Calculated properties

With ωB97M(2)//PBE0-D3(BJ), we obtain for the gas-phase reaction VPh4 → VPh3 + Ph (remark: not checked against measurements) a bond dissociation enthalpy at 298 K of 288.6 kJ/mol.
With ωB97M(2)//PBE0-D3(BJ), we obtain for the gas-phase reaction BMe2(NEtMe) → BMe(NEtMe) + Me (remark: not checked against measurements) a bond dissociation enthalpy at 298 K of 431.0 kJ/mol.
With CCSD(T)//PBE0-D3(BJ), we obtain for the gas-phase reaction Fe(chd)(CO)3 → Fe(CO)3 + chd (chd: 1,3-cyclohexadiene) (remark: not checked against measurements; a large T1 diagnostic) a bond dissociation enthalpy at 298 K of 323.8 kJ/mol.
Calculations on the gas-phase reaction SCl → S + Cl with CCSD(T)//PBE0-D3(BJ) (remark: not checked against measurements) yield a bond dissociation enthalpy at 298 K of 267.8 kJ/mol.